Simulation summary

- Tl3CeNp3S8 in R-3m: r²SCAN+rVV10 ΔEf -1.6 eV atom⁻¹
- Pd2IrTe4 in C2/m: DFT (r2SCAN) ΔEf -0.3 eV atom⁻¹